First-principles data

Within r2SCAN, K2NaIrO4 (space group I-4) is found to have an iridium electric field gradient (Vzz) of 21.8 ×10²¹ V/m² and an EFG asymmetry (Ir) of 0.00.

Within r2SCAN+rVV10 shifted to the HSE06 gap, Fr₂CoCrS₄ (space group Fddd) is found to have a zero-frequency electronic refractive index of 2.34, an electronic contribution to the dielectric constant of 5.59, an index of refraction n for 589 nm light of 2.18, a birefringence Δn at long wavelengths of 0.686, a birefringence at 589 nm of 0.332 and a threshold energy for direct absorption of 1 per micrometer of 1.76 eV.

CuAuSb₄ (space group P2₁/c) was studied in r2SCAN, where its gold electric field gradient (Vzz) equals -1.63 ×10²¹ V/m² and its EFG asymmetry (Au) equals 0.68.

Within r2SCAN + spin-orbit coupling, La4Se7S (space group P1) (remark: The undoped crystal's own electrons and holes change the coefficient by 10 μV/K or more up to 10¹⁹ per cm³ at 600 K and up to 10¹⁹ at 900 K, and the second set's often at heavier doping and lower temperature too. Those values hang on the gap, and on giving electrons and holes the same relaxation time. r2SCAN usually makes a gap too narrow) is found to have an undoped Seebeck coefficient along the second-best conducting direction at 300 K of 113 μV K⁻¹.

Within r2SCAN + spin-orbit coupling, Cs₃PbMn₂Br₉ (space group P3̄m1) is found to have a magnetocrystalline anisotropy energy per unit volume of 0.0078 MJ/m³ and a magnetic anisotropy energy (MAE) of 0.012 meV per magnetic atom.

Within r2SCAN+U, Ba₂CoIr₃O₁₂ (space group C2/m) is found to have a C12 of 50.0 GPa, a C13 of 88.8 GPa and a C22 of 171 GPa.

α-Ga (111) on top of rhombohedral GeTe (112̄0) was studied in r2SCAN+rVV10 with HSE06 band edges (remark: this method failed a lab check: a barrier's change between two metals on one substrate), where its ΦBp equals 0.12 eV.

ZrNbAu₂Ge₄ (space group P4mm) was studied in r2SCAN, where its gold electric field gradient (Vzz) equals 13.8 ×10²¹ V/m², its EFG asymmetry (Au) equals 0.00, its magnitude of the Au quadrupole coupling constant equals 182 MHz and its maximum gold nuclear quadrupole resonance (NQR) frequency equals 91.0 MHz.